Ni₄PtZr in F4̄3m, #216, at a pressure of 7.5 GPa; DFT-PBEsol (remark: without LO-TO splitting); highest-frequency Γ mode without LO–TO splitting: 411 cm⁻¹